DFT results

Calculations on rock salt-type AlN:Mg,Mo (6.25% Mg, 2.08% Mo, relative to all cations) (stress-free, Al44Mg3MoN48 SQS supercell, one configuration) with r²SCAN+rVV10 yield a mean atomic charge of Al from Bader analysis of 2.54 e, a mean atomic charge of Mg from Bader analysis of 1.71 e, a mean atomic charge of Mo from Bader analysis of 2.39 e and a mean atomic charge of N from Bader analysis of -2.49 e. Calculations on Hf on Zr's site next to interstitial O in monoclinic ZrO2 [P21/c] (charge +1, spin 1/2, about C1 symmetry, nucleus: O with 1 O at 1.37 Å, 2 Zr at 2.19 to 2.58 Å and 1 Hf at 2.81 Å, part of the defect and with the most spin) with r²SCAN on HSE06 geometries (remark: this charge is never the stable one; in a test radical the isotropic part was over 25% off the all-electron value) yield a ¹⁷O isotropic hyperfine coupling constant of -68.2 MHz and an axial component of the ¹⁷O hyperfine tensor, (A∥ − A_iso)/2 of -93.8 MHz. With ωB97M-V//ωB97X-D3(BJ), we obtain for gaseous GaCp2 (name: bis(cyclopentadienyl)gallium) (remark: not checked against measurements) an AEA with rearrangement upon electron attachment of 2.78 eV. Calculations on the etch step (*Ge)Si(OH)3 + HCl(g) → *GeH + SiCl(OH)3(g) (HCl breaking the last Si-Ge back bond) on H-terminated Ge(111) (one H per surface Ge atom) (1.25 nm² surface cell) with transition-state theory on HSE06-D3(BJ)//r²SCAN+rVV10 with a ωB97M-V cluster correction (remark: r2SCAN+rVV10 missed its lab check on barriers) yield a log10(r/s⁻¹) for barrier crossing per vacant site from the gas at 1 Torr and 25 °C of -16.7, a log10(r/s⁻¹) for barrier crossing per vacant site from the gas at 1 Torr and 250 °C of -8.9, a log10(r/s⁻¹) for barrier crossing per vacant site from the gas at 1 Torr and 600 °C of -4.7, a log10 of the rate constant in s⁻¹ for reaction from the adsorbed state at 25 °C of -11.6, a log10 of the rate constant in s⁻¹ for reaction from the adsorbed state at 250 °C of -1.6 and a log10 of the rate constant in s⁻¹ for reaction from the adsorbed state at 600 °C of 3.7.